Calculated properties

We ran r2SCAN+D3(BJ) on Nb4SbSe8 (space group #216) and found that its atomic volume is 23.1 Å^3/atom. We ran HSE12s on Sr2ScSbO6 (space group P21/c) and found that its calculated bandgap energy is 6.21 eV. When the (100) Ir3Pt surface (space group #139) (7.7 Å film) is calculated with vdW-DF2, the DOS within ~0.2 eV of EF is 1.449 states/eV per atom. When substitutional Ni on the Ta site (Ni_Ta) (6-fold site) in epsilon-TaN (space group #189) (1 in 18) is calculated with r2SCAN+rVV10, the DOS within ~0.4 eV of EF is 0.155 states/eV per atom, the degree of spin polarisation around EF is 6.46 %, the total magnetic moment per cell is 1.161 μ_B and the maximum atom-resolved spin moment is 1.023 μ_B. When the (001) Ba2GeO4 surface (space group #139) (6.5 Å film) is calculated with HSE06, the calculated lowest direct bandgap is 3.199 eV. We ran PBEsol+DMFT on PdAu4In (space group #2) and found that its highest long-lived on-site d-electron moment in the paramagnetic (PM) phase is 0.015 μ_B, its largest instantaneous d-shell magnetic moment is 0.631 μ_B and its mass enhancement factor is 1.008. We ran r²SCAN on the (110) zircon-type TmVO4 surface (7.5 Å film) (remark: doubtful: the cell isn't fully relaxed) and found that its VBM depth below vacuum is 7.20 eV. We ran r²SCAN on the (110) Fe4ZnGa surface (space group #12) (10.5 Å film) and found that its workfunction is 3.73 eV. We ran r²SCAN on a neutral Pt vacancy in ZrIr2Pt (space group P4/mmm) (32-atom cell, from the pure elements) and found that its formation energy E_f is 3.47 eV. We ran HSEsol on the (10-10) La6RhCo2 surface (space group #162) (12.1 Å film) and found that its calculated bandgap energy is 0.00 eV. We ran r²SCAN on RbKMnF6 (space group #216) and found that its calculated bandgap energy is 3.71 eV. We ran PBEsol on the (11-20) TaNb2VC2 surface (space group #156) (7.7 Å film) and found that its workfunction is 3.55 eV. We ran PBEsol on MoMn2B4 (space group Immm) and found that its DOS within ~0.4 eV of EF is 0.412 states/eV per atom, its degree of spin polarisation around EF is -23.42 % and its maximum atom-resolved spin moment is 1.662 μ_B. We ran OFR2 on substitutional Bi on the Sb site (Bi_Sb) (3-fold site) in Sb2AsSe2 (space group #12) (1 in 12) and found that its calculated ε(lowest unoccupied) − ε(highest occupied) is 0.032 eV. We ran r²SCAN on Mn substituting for W (next to 8 W) in NbW3Mo2 (space group P4/mmm) (1 in 12) and found that its substitution energy is 0.74 eV. We ran r²SCAN on substitutional Sn on the Mg site (Sn_Mg) (site 3 of 3) in Mg5Ag6Al (space group #12) (1 in 10) and found that its substitution energy is 0.62 eV. We ran PBEsol on the (0001) Co3Ga2Al2 surface (space group #166) (12.8 Å film) and found that its DOS within ~0.2 eV of EF is 0.743 states/eV per atom. We ran SCAN+rVV10 on Sc2MnNi3 (space group #194) (remark: doubtful) and found that its atomic volume is 13.9 Å^3/atom. We ran PBEsol on the (11-20) surface of BaAuSn (space group P63/mmc) (7.0 Å film) and found that its surface formation energy is 0.74 J m-2. When substitutional Sn on the Mg site (Sn_Mg) in LiNbO3-type MgTiO3 (space group #161) (1 in 8) is calculated with HSE06 (remark: doubtful: it includes the strain energy of another functional's geometry), the substitution energy is 5.59 eV. We ran PBEsol on the (100) LaSnSe surface (space group #139) (4.2 Å film) and found that its workfunction is 4.56 eV. When a neutral Ba-site vacancy (v_Ba) (12-fold site) in Ba2V2O5 (space group #123) (36-atom cell) is calculated with PBEsol+DMFT, the highest long-lived on-site d-electron moment in the paramagnetic (PM) phase is 1.172 μ_B and the largest instantaneous d-shell magnetic moment is 1.875 μ_B. We ran r2SCAN+rVV10 on a neutral Al-site vacancy (V_Al) in TaIrCoAl (space group #99) (32-atom cell, from the pure elements) and found that its formation energy E_f is 3.94 eV. When the (110) Rb2PdF3Cl surface (space group #38) (7.1 Å film) is calculated with HSE06, the calculated lowest direct bandgap is 4.017 eV.